{"compound": "gaseous AlCl2(iPr-amd)", "system": "name: dichloro(N,N'-diisopropylacetamidinato)aluminium", "method": "ωB97M-V//ωB97X-D3(BJ)", "remark": "the ion is at best metastable", "C 2p weight in the excess-electron MO of the relaxed anion [%]": 48, "N 2p weight in the excess-electron MO of the relaxed anion [%]": 27, "H 1s weight in the excess-electron MO of the relaxed anion [%]": 7, "Al 3p weight in the excess-electron MO of the relaxed anion [%]": 5, "C 2s weight in the excess-electron MO of the relaxed anion [%]": 5, "proportion of the added electron's orbital lying outside the occupied shells of the free atoms at the optimized anion geometry [%]": 6}